Calculated properties

Bi₂Sb₂SSeTe₄ [Cm, monoclinic] was studied in optB86b-vdW, where its theoretical energy gap equals 0.47 eV.